Calculated properties

a-InGaZnO (In:Ga:Zn = 4:1:1), O atom (bonded to 3 In; 2.88 Å from the defect) at interstitial H (charge -1; as a hydroxyl; nearest metals Zn at 2.5 Å, In at 2.8 Å, In at 2.8 Å, Ga at 3.0 Å and Ga at 3.1 Å) by LAK on r2SCAN geometries (remark: such values missed their lab check; a learned potential made the glass; it may ionize in a larger cell; metals trap two of the electrons, and in HSE06 such forms are almost never as stable as charge +1) → quadrupole coupling C_Q of ¹⁷O 5.10 MHz
gas-phase ligand exchange MoH2Cp2 + SiH3N(CH3)2 → MoH(N(CH3)2)Cp2 + SiH4 by ωB97M-V//ωB97X-D3(BJ) (remark: not checked against measurements; part of the path wasn't followed, so the barrier may be higher) → activation enthalpy at 298 K (from separated reactants, singlet path) 236.3 kJ/mol
MgO [Fm-3m], K on Mg's site, charge -1, no free-carrier scattering, 1e20 defects/cm³ by PBEsol (partly with r2SCAN force constants) + T-matrix and Boltzmann transport (remark: the same calculation in r2SCAN missed its lab check on dopants that give free carriers; the defect's scattering is probably a little low) → mean phonon-defect scattering rate from the force-constant change alone (2 THz) 0.27 ns⁻¹, mean phonon-defect scattering rate from the force-constant change alone (3 THz) 1.4 ns⁻¹, mean phonon-defect scattering rate from the force-constant change alone (4 THz) 4.4 ns⁻¹, mean phonon-defect scattering rate from the force-constant change alone (6 THz) 29 ns⁻¹, mean phonon-defect scattering rate from the force-constant change alone (8 THz) 110 ns⁻¹, mean phonon-defect scattering rate from the force-constant change alone (12 THz) 170 ns⁻¹
dissociation step *cyclo[CH(SiI2)CHCHCHCH] → *C5H5 + *SiI2 on TiSi(210) (Si-terminated, axes b < c < a) by harmonic transition-state theory on r2SCAN+rVV10//rev-vdW-DF2 (remark: the same calculation in rev-vdW-DF2 missed its lab check on barriers; a bond is so stretched that an adsorbate may be little more than its pieces; close to its periodic image, so may depend on the cell's size; the saddle is mainly another motion than the bond's breaking; further bonds break past the saddle) → log10 of the backward rate constant in s⁻¹ (300 °C, per site at unit coverages) 7.2